Simulation summary

According to r2SCAN+rVV10, the (0 1 0) face of Zn₄HgTe₅ in Imm2, No. 44 (10.9 Å thick film) has a surface formation energy of 0.43 J m⁻².
At the SevenNet-0 (machine-learned potential) level, neutral antisite magnesium on the scandium sublattice in Pd₆ScMg in P4/mmm, No. 123 (32-site supercell, all Δμ = 0 relative to the elemental phases) shows a ΔE_f of 1.57 eV.
At the GAM level, a neutral vacant cobalt site (next to 4 Ge) in Co₄Ca₂Ge₃P in P4mm, No. 99 (40 atoms per supercell) shows a mean density of states in a window of roughly ±0.4 eV centred on E_F of 0.632 states/eV per atom, a spin polarization near the Fermi level of 7.06 %, a total spin moment per cell of 3.884 μB and a largest local magnetic moment (spin contribution) of 0.584 μB.
At the DFT (PBEsol) level, V₃NbTa₂Ge₄ in Amm2, No. 38 shows an enthalpy of formation of -0.33 eV per atom.